Calculated properties

Task: estimate the r2SCAN+D3(BJ)-ATM result for BaCaHfSnO6 [I-4].
Answer: highest zone-centre vibration of the computed cell 792.2 cm⁻¹

Q: What does PBE+D3 give for Bi4O4TeSe [Cmmm]?
A: The highest zone-centre vibration of the computed cell is 450.0 cm⁻¹ and the energy of mixing from Bi2O2Se and Bi2O2Te in the I4/mmm structure is 6.294 meV/atom.

Q: What does DFT (PBEsol) give for ordered In0.5Al0.5Sb [Pmn21]?
A: The highest zone-centre vibration of the computed cell is 304.4 cm⁻¹.

Q: What does DFT (PBEsol) give for ordered Zn0.5Cd0.5Se [P-4m2]?
A: The highest zone-centre vibration of the computed cell is 204.0 cm⁻¹ and the energy of mixing from CdSe and ZnSe in the F-43m structure is 12.40 meV/atom.

Q: What does DFT (r2SCAN) give for a two-dimensional (2D) nanosheet of ordered In0.5Al0.5Se?
A: The highest zone-centre vibration of the computed cell is 380.6 cm⁻¹.

Q: What does PET-OMAD-S (machine-learned potential) give for In2GaAsP2 [P4mm]?
A: The highest zone-centre vibration of the computed cell is 300.9 cm⁻¹ and the energy of mixing from In3AsP2 and Ga3AsP2 in the P4mm structure is 41.77 meV/atom.

Q: What does PET-OMAD-S (machine-learned potential) give for Ti2HfSnS8 [C222]?
A: The highest zone-centre vibration of the computed cell is 397.9 cm⁻¹.

Task: estimate the MACE-MPA-0+D3(BJ) (machine-learned potential) result for Na3LiC4 [Pmm2].
Answer: highest zone-centre vibration of the computed cell 1865 cm⁻¹

Q: What does DFT (r2SCAN) give for CsRbKCrF6 [F-43m]?
A: The highest zone-centre vibration of the computed cell is 548.7 cm⁻¹ and the largest spin moment on one atom is 2.847 μB.

Q: What does PBE+D3 give for K2PbPBr [Cmmm] (remark: doubtful: the k-mesh, or the interpolation on it, may be too coarse)?
A: The highest zone-centre vibration of the computed cell is 246.7 cm⁻¹.

Task: estimate the PET-MAD-S 1.6+D3(BJ) (machine-learned potential) result for ordered Na0.25Li0.75H [Pm-3m].
Answer: highest zone-centre vibration of the computed cell 1179 cm⁻¹ and energy of mixing from NaH and LiH in the Fm-3m structure 59.84 meV/atom

Task: estimate the MACE-MPA-0 (machine-learned potential) result for Mg3BeO4 [Cm].
Answer: highest zone-centre vibration of the computed cell 677.4 cm⁻¹

Q: What does MACE-MPA-0 (machine-learned potential) give for Ag2Cr3Se5STe [P31m]?
A: The highest zone-centre vibration of the computed cell is 347.7 cm⁻¹.

Task: estimate the DFT (PBEsol) result for SnPbS2 [P4/mmm].
Answer: highest zone-centre vibration of the computed cell 144.9 cm⁻¹

Q: What does DFT (PBEsol) give for La2ScAlO6 [Cm]?
A: The highest zone-centre vibration of the computed cell is 639.6 cm⁻¹, the energy of mixing from LaScO3 and LaAlO3 in the C2/m structure is 17.32 meV/atom, the hole mass (harmonic mean over directions) is 2.338 m_e, the shear modulus (Hill average) is 49.37 GPa, the Young's modulus (Hill average) is 130.6 GPa and the Poisson's ratio (Hill average) is 0.323.

Q: What does DFT (PBEsol) give for GeTiN2O [P21]?
A: The highest zone-centre vibration of the computed cell is 875.1 cm⁻¹ and the hole mass (harmonic mean over directions) is 2.632 m_e.